First-principles data

crystal  space group  theory  result
Zr4BC  Imma  r²SCAN  bulk modulus 116 GPa
Sc2GeO5  Cmcm  HSE06  calculated bandgap energy 5.15 eV